{"compound": "CdCl2", "system": "neutral Cd vacancy defect in a sheet, 36-atom cell", "method": "PBE", "E_vac − EF [eV]": 8.02}
{"compound": "TiPtSe2Te2", "space_group": "Pm", "system": "Br substituting for Te (next to 1 Pt and 2 Ti), 1 in 8", "method": "LDA", "average DOS within approximately ±0.4 eV of the Fermi level [states/eV per atom]": 0.296}